DFT results

- tetragonal NaLiTe [P4/nmm, tetragonal]: r2SCAN+rVV10 electron effective mass 0.45 m0
- Rb2Se5 [C2/m]: revTPSS electron effective mass 0.69 m0
- monoclinic Mg2MnCl6 [C2/m, monoclinic], nanosheet, 1L nanosheet: r2SCAN meta-GGA electron effective mass 1.58 m0
- NiSiSe [Pca21]: r2SCAN meta-GGA (remark: doubtful: the gap is so narrow that the bands may be inverted) electron effective mass 0.73 m0
- tetragonal Y2VAsO8 [I-4m2, tetragonal]: DFT (PBEsol) electron effective mass 2.13 m0
- Au2BrI [P42cm], sheet, 1 layer: rVV10 electron effective mass 1.35 m0
- monoclinic NaLiMgTe2 [Cm, monoclinic]: DFT-LDA electron effective mass 0.17 m0
- monoclinic Al2B4As3PSb2 [Cm, monoclinic]: DFT (PBEsol) (remark: doubtful) electron effective mass 0.32 m0
- Cd2Hg2ZnSe5 [Cm]: r2SCAN meta-GGA electron effective mass 0.04 m0
- monoclinic ordered W0.6Mo0.4SSe [Cm, monoclinic], nanosheet, 2 ML: r2SCAN+D3(BJ)-ATM electron effective mass 0.42 m0
- tetragonal SiGe4C3 [I-42m, tetragonal]: DFT (PBEsol) (remark: doubtful: the gap is so narrow that the bands may be inverted) electron effective mass 0.15 m0
- triclinic MgGaAlSe3Te [P1, triclinic]: rev-vdW-DF2 electron effective mass 0.19 m0
- CsCNSe [Pnma]: DFT (PBEsol) electron effective mass 0.84 m0
- cubic TiRuFeGe [F-43m, cubic]: r2SCAN+rVV10 (remark: doubtful) electron effective mass 1.27 m0
- tetragonal ordered Ga2SiSe0.5S0.5 [I-4, tetragonal]: r2SCAN meta-GGA (remark: doubtful: two programs disagree under PBEsol) electron effective mass 0.27 m0
- AlAsSiS [P3m1]: r2SCAN+D3(BJ) electron effective mass 0.53 m0
- monoclinic ordered Rb0.5K3.5HClBr2 [Cm, monoclinic]: DFT (PBEsol) (remark: doubtful) electron effective mass 0.76 m0
- monoclinic Bi5SbS2Te7 [Cm, monoclinic], nanosheet, 2 ML: rVV10 electron effective mass 0.09 m0
- triclinic Bi4Sb2Se4S2Te3 [P-1, triclinic]: rev-vdW-DF2 electron effective mass 0.13 m0
- monoclinic In4Ga2Te3Se3 [Cm, monoclinic]: SOGGA electron effective mass 0.11 m0
- triclinic In5AlAs2P4 [P1, triclinic]: r2SCAN meta-GGA electron effective mass 0.09 m0
- monoclinic ordered W0.5Mo0.5S1.5Se0.5 [P2/m, monoclinic], nanosheet, 1L nanosheet: LAK electron effective mass 0.44 m0
- monoclinic VTeI [P2_1/m, monoclinic]: r2SCAN+D3(BJ) (remark: doubtful) electron effective mass 2.82 m0
- monoclinic ordered Mg0.25Zn0.75Se0.25Te0.75 [Cm, monoclinic]: DFT (PBEsol) electron effective mass 0.12 m0